Calculated properties

Formula, Case, Method, Remark, Result
C dangling bond with three Si back bonds near the interface of SiO₂ on 4H-SiC{0001} polar faces, "0.8 Å into the 4H-SiC from interface 2, the C face, (000-1), of 4H-SiC against SiO2, total charge 0, reaction: C• + H2O → C-OH + H", r²SCAN+rVV10, "one path at one site in one model; the released atom ends up bonded, not free; an end point may not be fully relaxed; the path dips below its start; not checked against measurements", "initial-state energy, EIS, with the lone neutral dangling bond and H₂O in the gas phase as the energy zero -0.51 eV"
trivalent silicon defect (neighbors: 2 Ge + 1 O) near the interface of Si-lattice-matched strained Si₀.₇₅Ge₀.₂₅(001) with a HfO₂-on-SiO₂ dielectric, "0.4 Å into the Si0.75Ge0.25 from interface 4, the lower (001) face of Si0.75Ge0.25 against SiO2, total charge 0, reaction: Si• + H2O → Si-OH + H", HISS, "one path at one site in one model; the molecule starts bonded to another atom; the released atom ends up bonded, not free; not checked against measurements", "initial-state energy, EIS, with the lone neutral dangling bond and H₂O in the gas phase as the energy zero -1.29 eV"
near-interfacial In DB backed by one O and two As in the HfO₂/InAs(001) heterostructure (In-terminated substrate), "0.3 Å into the InAs from interface 1, the upper cation-terminated (001) face of InAs against HfO2, total charge 0, reaction: In• + H2O → In-OH + H", r²SCAN+rVV10, "one path at one site in one model; the released atom ends up bonded, not free; an end point may not be fully relaxed; not checked against measurements", "initial-state energy, EIS, with the lone neutral dangling bond and H₂O in the gas phase as the energy zero -0.72 eV"
near-interface Si dangling bond with three Si back-bonds at Al₂O₃/Si(001), "0.5 Å into the Si from interface 2, the lower (001) face of Si against Al2O3, total charge 0, reaction: Si• + H2O → Si-OH + H", r²SCAN+rVV10, "one path at one site in one model; the released atom ends up bonded, not free; the start was held apart, and is no minimum; the path dips below its start; not checked against measurements", "initial-state energy, EIS, with the lone neutral dangling bond and H₂O in the gas phase as the energy zero -0.39 eV"
near-interface Si dangling bond with three Si back-bonds at HfO₂/Si(001), "0.6 Å into the Si from interface 1, the upper (001) face of Si against HfO2, total charge 0, reaction: Si• + H2O → Si-OH + H", DFT-r2SCAN, "one path at one site in one model; the released atom ends up bonded, not free; an end point may not be fully relaxed; not checked against measurements", "initial-state energy, EIS, with the lone neutral dangling bond and H₂O in the gas phase as the energy zero -0.24 eV; final-state energy, EFS, with the bare neutral dangling bond and H₂O in the gas phase as the energy zero 0.03 eV"
a Si dangling bond (backed by two N and one O) near the interface of Si4O5N2 on Si(001), "1.9 Å into the amorphous Si4O5N2 from interface 1, total charge 0, reaction: Si• + H2O → Si-OH + H", RPBE, one path at one site in one model; an end point may not be fully relaxed; the path dips below its start; not checked against measurements, "initial-state energy, EIS, with the lone neutral dangling bond and H₂O in the gas phase as the energy zero 0.14 eV"
"dangling bond on Si back-bonded to one Ge, one O and one Si near the interface between SiO₂ and Si₀.₅Ge₀.₅(001) strained to the Si lattice", "0.7 Å into the Si0.5Ge0.5 from interface 2, total charge 0, reaction: Si• + H2O → Si-OH + H", LC-ωPBE, "one path at one site in one model; the released atom ends up bonded, not free; not checked against measurements", "initial-state energy, EIS, with the lone neutral dangling bond and H₂O in the gas phase as the energy zero 0.99 eV; energy at the top of the minimum-energy path relative to the unreacted neutral dangling bond and isolated H₂O 1.10 eV; final-state energy, EFS, with the bare neutral dangling bond and H₂O in the gas phase as the energy zero 0.17 eV"
trivalent Si center back-bonded to two Si atoms and one O atom near the interface of Si(001)/SiO₂/HfO₂, "0.6 Å into the Si from interface 1, the upper (001) face of Si against SiO2, total charge 0, reaction: Si• + H2O → Si-OH + H", DFT-r2SCAN, "one path at one site in one model; the released atom ends up bonded, not free; an end point may not be fully relaxed; not checked against measurements", "initial-state energy, EIS, with the lone neutral dangling bond and H₂O in the gas phase as the energy zero -1.64 eV; energy at the top of the minimum-energy path relative to the unreacted neutral dangling bond and isolated H₂O 0.35 eV; final-state energy, EFS, with the bare neutral dangling bond and H₂O in the gas phase as the energy zero -0.32 eV"